{"formula": "CH3O adsorbed on Mo(321) with a precoverage of 3.0 (CH3)3CN nm⁻²", "case": "1.67 nm² surface supercell", "xc": "rev-vdW-DF2", "remark": "the layer has a lower arrangement that the search missed; the search may have missed a lower arrangement of the layer", "shortest O–Mo bond length between adsorbate and surface [Å]": 2.08, "carbon–hydrogen bond length in the adsorbate [Å]": 1.10, "carbon–oxygen bond length in the adsorbate [Å]": 1.42}